MgLi (space group Pm-3m), on the lattice of MgAg / DFT-PBE / bulk elastic modulus 35 GPa
ordered BaZr0.5Hf0.5O3 (space group P4/mmm) / SevenNet-0 (machine-learned potential) / formation enthalpy -3.3 eV per atom
CaMgAsBr (space group Pmm2) / DFT-PBE / formation enthalpy -1.1 eV per atom
indium monotelluride (InTe) (space group C2/m), pressurized to 1.5 GPa / PBE+D3(BJ) / lattice parameter along the a axis 12.74 Å / b lattice parameter 4.372 Å / c-axis lattice parameter 4.372 Å / theoretical density 7.041 g/cm3 / average distance from each atom to its closest neighbor 2.891 Å / mean bond length between the Te site and its 3 nearest neighbours 3.032 Å [experimental value: InTe (tetragonal, I4/mcm) at ambient pressure: density 6.29 g/cm³]